H absorbed interstitially just under the (0001) surface of Ru, weakest-bound of 9 H_ads per cell (15.7 nm⁻²) taken to its lowest-energy site with depth between 2.15 and 4.3 Å, the rest remaining H_ads
functional: rev-vdW-DF2
maximal host-lattice displacement u_max produced jointly by all H atoms in the cell: 0.06 Å
substrate distortion energy E_dist per cell from all hydrogen atoms combined: 0.24 eV

transition state for diffusion of H into the stepped Ir(211) surface, 1.4 H atoms per nm², between the lowest-energy site up to 2.15 Å below the surface and the lowest-energy site 2.15–4.3 Å below it
functional: rev-vdW-DF2
Δr_max (host atoms): 0.16 Å
elastic energy of the host crystal: 0.40 eV